1. amorphous InGaZnO4, O atom (bonded to 1 In and 2 Ga; 1.96 Å from the defect) at an O vacancy holding two H (charge +2; as one H on metal and a hydroxyl; the missing O was bonded to 1 In and 2 Ga; nearest metals Ga at 1.9 Å, Ga at 2.1 Å, In at 2.3 Å, Zn at 2.9 Å and Zn at 3.1 Å): r²SCAN (remark: not checked against measurements; a learned potential made the glass; includes a lasting rearrangement of the glass; without the cell's charged background, about 0.2 eV higher per unit of positive charge; with the core hole its sign may differ) initial-state O 1s core-level binding energy shift relative to the O average in the defect-free film 0.46 eV, O 1s BE shift (initial state only, same atom, defective minus pristine) 0.04 eV